Simulation summary

Task: estimate the HSE06+D3(BJ) result for an intact Al-Sn bond near the interface of a-Al$_{2}$O$_{3}$ on SnO(001) (0.7 Å into the SnO from interface 1, total charge 0, reaction: Al-Sn + HF → Al-F + H-Sn) (remark: one path at one site in one model; may include a change elsewhere in the stack; the end differs between HSE06 and r2SCAN; not checked against measurements).
Answer: energy of the final state relative to the initial state -0.29 eV

Q: What does r2SCAN+rVV10 give for regular network Si-O bond near the interface of a-SiO$_{2}$ with an a-Y$_{2}$O$_{3}$ overlayer (0.7 Å into the amorphous SiO2 from interface 1, total charge 0, reaction: among the atoms of Si-O + a free H atom, a step that breaks Y-O, Y-O and Si-O and forms Y-O, Y-O, Y-O and O-H) (remark: one path at one site in one model; an end point may not be fully relaxed; may include a change elsewhere in the stack; not checked against measurements)?
A: The energy of the final state relative to the initial state is -0.49 eV.

Q: What does DFT (r2SCAN) give for a regular Hf-O bond near the interface of HfO2 on GaN(0001) (1.4 Å into the amorphous HfO2 from interface 1, the Ga face, (0001), of GaN against HfO2, total charge 0, reaction: among the atoms of Hf-O + H2, a step that breaks H-H and forms O-H, Hf-H and Hf-H) (remark: one path at one site in one model; not checked against measurements)?
A: The energy of the final state relative to the initial state is -0.02 eV.

Q: What does HISS give for a regular Si-O bond near the interface of orthorhombic HfO2(100) on amorphous SiO2 (0.6 Å into the amorphous SiO2 from interface 1, total charge 0, reaction: among the atoms of Si-O + H2O, a step that breaks Hf-O, Hf-O and O-H and forms Hf-O and O-H) (remark: one path at one site in one model; not checked against measurements)?
A: The energy of the final state relative to the initial state is 1.57 eV.